1. orthorhombic PdAsH (Imma): isotropic Eliashberg theory in PBEsol superconducting critical temperature Tc from the isotropic Eliashberg equations 6.7 K
2. HfTaNb4 (P-3m1): isotropic Eliashberg theory in PBEsol superconducting critical temperature Tc from the isotropic Eliashberg equations 14.1 K
3. Pt5InP (P4/mmm): isotropic Eliashberg theory in PBEsol superconducting critical temperature Tc from the isotropic Eliashberg equations 0.0 K
4. rhombohedral RaBaPt (R3m): isotropic Eliashberg theory in PBEsol superconducting critical temperature Tc from the isotropic Eliashberg equations 0.0 K
5. δ′-niobium nitride (P63/mmc): isotropic Eliashberg theory in PBEsol superconducting critical temperature Tc from the isotropic Eliashberg equations 0.0 K [measured: NbN (cubic, Fm-3m): superconducting temperature 16 K]
6. tetragonal LiTc2B2 (P4/mbm): isotropic Eliashberg theory in PBEsol superconducting critical temperature Tc from the isotropic Eliashberg equations 0.0 K
7. cubic Na7Cd (Fm-3m): isotropic Eliashberg theory in PBEsol superconducting critical temperature Tc from the isotropic Eliashberg equations 0.3 K
8. trigonal LiCoNbSe4 (P3m1): isotropic Eliashberg theory in PBEsol superconducting critical temperature Tc from the isotropic Eliashberg equations 6.0 K
9. cubic Zr6AuBi (Pm-3): isotropic Eliashberg theory in PBEsol superconducting critical temperature Tc from the isotropic Eliashberg equations 0.4 K
10. hexagonal HfPd5 (P-62m): isotropic Eliashberg theory in PBEsol superconducting critical temperature Tc from the isotropic Eliashberg equations 0.0 K
11. cubic SrAgAu4 (F-43m): isotropic Eliashberg theory in PBEsol superconducting critical temperature Tc from the isotropic Eliashberg equations 0.0 K
12. BaGaSi (P63/mmc): isotropic Eliashberg theory in PBEsol superconducting critical temperature Tc from the isotropic Eliashberg equations 5.7 K
13. BaPdSb2 (Cmcm): isotropic Eliashberg theory in PBEsol superconducting critical temperature Tc from the isotropic Eliashberg equations 0.0 K
14. Li2IrGa3 (P-3m1): isotropic Eliashberg theory in PBEsol superconducting critical temperature Tc from the isotropic Eliashberg equations 4.6 K
15. orthorhombic BaCd2 (Imma): isotropic Eliashberg theory in PBEsol superconducting critical temperature Tc from the isotropic Eliashberg equations 0.1 K
16. cubic V6OsPd (Pm-3): isotropic Eliashberg theory in PBEsol superconducting critical temperature Tc from the isotropic Eliashberg equations 0.0 K
17. orthorhombic MoGaB (Cmcm): isotropic Eliashberg theory in PBEsol superconducting critical temperature Tc from the isotropic Eliashberg equations 0.0 K
18. NaInPb6 (P-6m2): isotropic Eliashberg theory in PBEsol superconducting critical temperature Tc from the isotropic Eliashberg equations 3.8 K
19. Pd2AgH2 (P3m1): isotropic Eliashberg theory in PBEsol superconducting critical temperature Tc from the isotropic Eliashberg equations 0.1 K
20. LaTh2Sb3 (P-3m1): isotropic Eliashberg theory in PBEsol superconducting critical temperature Tc from the isotropic Eliashberg equations 0.0 K
21. tetragonal SrCd2Ge2 (I4/mmm): isotropic Eliashberg theory in r²SCAN superconducting critical temperature Tc from the isotropic Eliashberg equations 6.6 K
22. rock-salt indium phosphide (Fm-3m): isotropic Eliashberg theory in PBEsol superconducting critical temperature Tc from the isotropic Eliashberg equations 7.8 K
23. tetragonal ScZrCd (I4mm): isotropic Eliashberg theory in PBEsol superconducting critical temperature Tc from the isotropic Eliashberg equations 0.0 K
24. tetragonal SrCd3Ge (I4mm): isotropic Eliashberg theory in PBEsol superconducting critical temperature Tc from the isotropic Eliashberg equations 0.0 K